DFT results

| crystal | system | theory | remark | cation ⟨q_Bader⟩ in cation layer 13 [e] | cation ⟨q_Bader⟩ in cation layer 14 [e] | cation ⟨q_Bader⟩ in cation layer 15 [e] | cation ⟨q_Bader⟩ in cation layer 16 [e] | cation ⟨q_Bader⟩ in cation layer 17 [e] |
|---|---|---|---|---|---|---|---|---|
| short-circuited capacitor of tetragonal P4mm PbZr0.5Ti0.5O3(001) with Ir-terminated IrAl(001) electrodes | 17 cation planes thick, ending in PbO, ordered alloy, CsCl-type IrAl strained to fit the film, abrupt single-domain model, planes counted from the interface that the polarization points away from | r²SCAN+rVV10 | not checked against measurements; the electrode is strained by up to 5.7% | 1.40 | 2.45 | 1.40 | 2.45 | 1.02 |